Calculated properties

Si, tantalum at an interstitial site, charge +2, 3 unpaired electrons, no free-carrier scattering by HSE06 (partly with r2SCAN force constants) + T-matrix and Boltzmann transport (remark: the same calculation in r2SCAN missed its lab check on dopants that give free carriers; leaves out scattering by the defect's spin or reorientation) -> defect concentration n_d that lowers κ_L by 10% at 300 K 1.6e+18 per cm³, defect concentration n_d that lowers κ_L by 50% at 300 K 2.8e+19 per cm³
GaInO4Zn [R3m, no. 160], niobium-on-indium substitution, ordered model, charge +2, no free-carrier scattering, averaged over directions by PBEsol (partly with r2SCAN force constants) + T-matrix and Boltzmann transport (remark: the same calculation in r2SCAN missed its lab check on dopants that give free carriers; the defect's scattering is probably a little low; the change in the bonds probably reaches beyond the atoms calculated; the real, disordered material conducts heat much less well) -> defect concentration n_d that lowers κ_L by 50% at 300 K 8.5e+20 per cm³